- P4mm BaTiO₃(001) ferroelectric capacitor with RuO₂-terminated SrRuO₃(001) top and bottom electrodes in short circuit, monodomain ferroelectric of 17 cation planes with BaO terminations, biaxially strained by -2%, cubic-perovskite-type SrRuO₃ epitaxially strained to it, atomically sharp interfaces: PBEsol on r2SCAN+rVV10 geometries (remark: not checked against measurements; sensitive to spin; carriers spilled into the film in r2SCAN+rVV10, so barriers and fields reflect a pinned band edge, not the interface) out-of-plane electric field in the film (negative when opposite to the polarization) -3.5 MV/cm
- (001) slab of HfO₂ in the polar orthorhombic Pca2_1 phase between the NiO₂ faces of shorted LaNiO₃(001) electrodes, 8 cation planes thick, cubic perovskite LaNiO3 strained to fit the film, abrupt single-domain model, polarization counted from cubic fluorite: LDA on r2SCAN+rVV10 geometries (remark: not checked against measurements; the electrode is strained by up to 6.6%; an electrode reconstructed; a band edge is near the Fermi level in r2SCAN+rVV10, so carriers may spill into the film) out-of-plane electric field in the film (negative when opposite to the polarization) -1.1 MV/cm
- a shorted capacitor of wurtzite GaN (0001) between Zr-ended ZrB2(0001) electrodes, 8 cation planes thick, AlB2-type ZrB2 strained to fit the film, abrupt single-domain model: LDA on r2SCAN+rVV10 geometries (remark: not checked against measurements; carriers spilled into the film in r2SCAN+rVV10, so barriers and fields reflect a pinned band edge, not the interface) out-of-plane electric field in the film (negative when opposite to the polarization) 7.7 MV/cm
- shorted metal-ferroelectric-metal structure of Pca2_1 Hf₀.₅Zr₀.₅O₂(001) with Mo(110) as top and bottom electrodes, 6 cation layers thick, ordered alloy, bcc Mo strained to match the film, abrupt interfaces, single domain, polarization referenced to cubic fluorite: RPBE on r2SCAN+rVV10 geometries (remark: not checked against measurements; the film is so thin that its interfaces distort its middle) out-of-plane electric field in the film (negative when opposite to the polarization) -1.1 MV/cm
- orthorhombic (Pca2_1) Hf₀.₅Zr₀.₅O₂(001) ferroelectric capacitor with N-terminated NbN(111) electrodes at zero bias, thickness: 8 cation planes, alloy: ordered, electrodes: NbN (B1) strained to the film, model: abrupt single-domain, P reference: cubic fluorite: TASK on r2SCAN+rVV10 geometries (remark: not checked against measurements; an electrode reconstructed) out-of-plane electric field in the film (negative when opposite to the polarization) 8.9 MV/cm
- a shorted capacitor of wurtzite Al0.67Sc0.33N (0001) between TiN(001) electrodes, 8 cation planes thick, ordered alloy with zigzag chains of the rarer cation, rock-salt TiN strained to fit the film, abrupt single-domain model: TASK on r2SCAN+rVV10 geometries (remark: not checked against measurements; the electrode is strained by up to 5.6%; a band edge is near the Fermi level in r2SCAN+rVV10, so carriers may spill into the film) out-of-plane electric field in the film (negative when opposite to the polarization) -7.1 MV/cm
- a shorted capacitor of wurtzite Al0.67Sc0.33N (0001) between Ru-ended RuAl(001) electrodes, 8 cation planes thick, ordered alloy with zigzag chains of the rarer cation, CsCl-type RuAl strained to fit the film, abrupt single-domain model: RPBE on r2SCAN+rVV10 geometries (remark: not checked against measurements; the electrode is strained by up to 5.5%) out-of-plane electric field in the film (negative when opposite to the polarization) -3.4 MV/cm
- P4mm PbTiO₃(001) ferroelectric capacitor with RuO₂-terminated SrRuO₃(001) top and bottom electrodes in short circuit, 17 cation planes thick, ending in PbO, cubic perovskite SrRuO3 strained to fit the film, abrupt single-domain model, with Sr in place of all the outermost cations at its top interface, polarized away from the top interface: LDA on r2SCAN+rVV10 geometries (remark: not checked against measurements; sensitive to spin; a band edge is near the Fermi level in r2SCAN+rVV10, so carriers may spill into the film) out-of-plane electric field in the film (negative when opposite to the polarization) -4.1 MV/cm
- orthorhombic (Pca2_1) ZrO₂(001) ferroelectric capacitor with Hf-terminated HfN(111) electrodes at zero bias, 8 cation layers, rock-salt HfN strained to match the film, abrupt interfaces, single domain, polarization referenced to cubic fluorite: LDA on r2SCAN+rVV10 geometries (remark: not checked against measurements; a band edge is near the Fermi level in r2SCAN+rVV10, so carriers may spill into the film) out-of-plane electric field in the film (negative when opposite to the polarization) -3.2 MV/cm
- shorted parallel-plate capacitor made of (0001)-oriented WZ Al₀.₆₇Sc₀.₃₃N and (111)-oriented, nitrogen-terminated HfN electrodes, monodomain ordered-alloy ferroelectric (zigzag minority-cation chains) 8 cation layers thick, B1 HfN constrained to its in-plane lattice, abrupt interfaces: self-consistent HSE06 on r2SCAN+rVV10 geometries (remark: not checked against measurements; an electrode reconstructed; a hybrid is unreliable in the metal) out-of-plane electric field in the film (negative when opposite to the polarization) -5.3 MV/cm
- wurtzite AlN(0001) thin film sandwiched between RuAl(110) electrodes under short-circuit conditions, 8-cation-layer film, RuAl electrodes (CsCl structure) strained to the film's lattice, monodomain, sharp interfaces: TASK on r2SCAN+rVV10 geometries (remark: not checked against measurements; the electrode is strained by up to 6.2%; an electrode reconstructed) out-of-plane electric field in the film (negative when opposite to the polarization) 2.4 MV/cm
- a shorted capacitor of polar (Pca21) ZrO2 (001) between B-ended ZrB2(0001) electrodes, 8 cation planes thick, AlB2-type ZrB2 strained to fit the film, abrupt single-domain model, polarization counted from cubic fluorite: RPBE on r2SCAN+rVV10 geometries (remark: not checked against measurements) out-of-plane electric field in the film (negative when opposite to the polarization) 0.8 MV/cm
- ferroelectric t-BaTiO₃(001) (P4mm) between (001)-oriented platinum plates with no voltage across them, 17-cation-layer film, TiO₂ termination, biaxial epitaxial strain of -3%, fcc-Pt strained to the film lattice, abrupt monodomain model: RPBE on r2SCAN+rVV10 geometries (remark: not checked against measurements; a band edge is near the Fermi level in r2SCAN+rVV10, so carriers may spill into the film) out-of-plane electric field in the film (negative when opposite to the polarization) -1.8 MV/cm
- Rh(111)/Pca2_1-ZrO₂(111)/Rh(111) junction in short circuit, film: 6 cation layers, single domain, electrodes: FCC Rh strained to film, interfaces: abrupt, polarization reference: cubic fluorite: TASK on r2SCAN+rVV10 geometries (remark: not checked against measurements) out-of-plane electric field in the film (negative when opposite to the polarization) 0.9 MV/cm
- a shorted capacitor of wurtzite Al0.67Sc0.33N (0001) between Pt(001) electrodes, 8 cation planes thick, ordered alloy with zigzag chains of the rarer cation, fcc Pt strained to fit the film, abrupt single-domain model: PBEsol on r2SCAN+rVV10 geometries (remark: not checked against measurements; the electrode is strained by up to 5.8%) out-of-plane electric field in the film (negative when opposite to the polarization) 1.1 MV/cm
- shorted metal-ferroelectric-metal structure of Pca2_1 Hf₀.₅Zr₀.₅O₂(001) with W(110) as top and bottom electrodes, 8 cation planes thick, ordered alloy, bcc W strained to fit the film, abrupt single-domain model, polarization counted from cubic fluorite, with 1/2 O removed and 1/2 N added for each outermost cation at its top interface, polarized away from the top interface: TASK on r2SCAN+rVV10 geometries (remark: not checked against measurements) out-of-plane electric field in the film (negative when opposite to the polarization) 1.6 MV/cm
- a shorted capacitor of tetragonal (P4mm) PbTiO3 (001) between SrO-ended SrIrO3(001) electrodes, 17 cation planes thick, ending in TiO2, cubic perovskite SrIrO3 strained to fit the film, abrupt single-domain model: r2SCAN+rVV10 (remark: not checked against measurements; carriers spilled into the film in r2SCAN+rVV10, so barriers and fields reflect a pinned band edge, not the interface) out-of-plane electric field in the film (negative when opposite to the polarization) -4.7 MV/cm
- Al(111)/wz-AlN(0001)/Al(111) heterostructure under short-circuit conditions, single-domain film of 6 cation layers, abrupt interfaces, fcc-Al coherently strained to the film: TASK on r2SCAN+rVV10 geometries (remark: not checked against measurements; the film is so thin that its interfaces distort its middle; an electrode reconstructed) out-of-plane electric field in the film (negative when opposite to the polarization) 1.2 MV/cm
- shorted parallel-plate capacitor made of (0001)-oriented WZ GaN and (111)-oriented, nitrogen-terminated TiN electrodes, 8 cation layers thick, rock-salt TiN strained to match the film, abrupt interfaces, single domain: self-consistent HSE06 on r2SCAN+rVV10 geometries (remark: not checked against measurements; the electrode is strained by up to 6.6%; an electrode reconstructed; sensitive to the k-mesh; a hybrid is unreliable in the metal) out-of-plane electric field in the film (negative when opposite to the polarization) -0.3 MV/cm
- shorted MIM capacitor with a wurtzite AlN(0001) layer and LaNiO₃(001) electrodes (LaO termination), 8 cation layers thick, cubic perovskite LaNiO₃ strained to match the film, single domain with abrupt interfaces: r2SCAN+rVV10 (remark: not checked against measurements; an electrode reconstructed; a band edge is near the Fermi level in r2SCAN+rVV10, so carriers may spill into the film) out-of-plane electric field in the film (negative when opposite to the polarization) -25.9 MV/cm
- shorted parallel-plate capacitor made of (0001)-oriented WZ Zn₀.₆₇Mg₀.₃₃O and (111)-oriented, niobium-terminated NbN electrodes, monodomain ordered-alloy slab of 8 cation planes, minority cations forming zigzag chains, NaCl-structure NbN strained to be commensurate with the slab: LDA on r2SCAN+rVV10 geometries (remark: not checked against measurements; an interface reacted; carriers spilled into the film in r2SCAN+rVV10, so barriers and fields reflect a pinned band edge, not the interface) out-of-plane electric field in the film (negative when opposite to the polarization) -3.7 MV/cm
- short-circuited capacitor of tetragonal P4mm PbTiO₃(001) with TiN(001) electrodes, 16 cation planes thick, ending in TiO2 below and PbO above, rock-salt TiN strained to fit the film, abrupt single-domain model, polarized away from the top interface: TASK on r2SCAN+rVV10 geometries (remark: not checked against measurements; the electrode is strained by up to 8.1%; sensitive to the k-mesh; carriers spilled into the film in r2SCAN+rVV10, so barriers and fields reflect a pinned band edge, not the interface) out-of-plane electric field in the film (negative when opposite to the polarization) -0.5 MV/cm
- shorted metal-ferroelectric-metal structure of Pca2_1 Hf₀.₅Zr₀.₅O₂(111) with Ru(0001) as top and bottom electrodes, single-domain ordered-alloy slab with 10 cation planes, hexagonal close-packed ruthenium strained to match it, abrupt contacts, P = 0 for cubic fluorite: r2SCAN+rVV10 (remark: not checked against measurements) out-of-plane electric field in the film (negative when opposite to the polarization) 0.9 MV/cm
- orthorhombic (Pca2_1) Hf₀.₅Zr₀.₅O₂(001) ferroelectric capacitor with Ta-terminated TaN(111) electrodes at zero bias, thickness: 8 cation planes, alloy: ordered, electrodes: TaN (B1) strained to the film, model: abrupt single-domain, P reference: cubic fluorite: LDA on r2SCAN+rVV10 geometries (remark: not checked against measurements; an electrode reconstructed) out-of-plane electric field in the film (negative when opposite to the polarization) 3.3 MV/cm